## Au4PbBi [F-43m]
PBE+D3(BJ) results
D(E) averaged from about 0.4 eV below to about 0.4 eV above EF: 0.323 states/eV per atom